DFT results

bare Ge(100) p(2×2) surface with tilted dimers, surface Ge atom (bonded to 3 Ge, and to Cl of the adsorbate; 0.5 Å below the adsorbate-free surface's top heavy atom) beside reacted HCl (split into Cl (on Ge) and H (on Ge)), adsorbed at a surface density of 0.78 × 10¹⁴ per cm²
functional: r2SCAN+rVV10
remark: other products may be lower
shortest bond length Ge-Ge: 2.46 Å
longest bond length Ge-Ge: 2.51 Å
bond length Ge-Cl (to the adsorbate): 2.19 Å